First-principles data

Ti4N3 [R-3m] (element: N, temperature: 1200, vacancies: 2) was studied in PET-MAD, by classical dynamics (remark: an upper limit), where its log₁₀ D_tr of N (or upper bound) at 1200 K for a vacancy fraction of 2% on its sublattice (universal-potential MD) equals -8.08 cm²/s.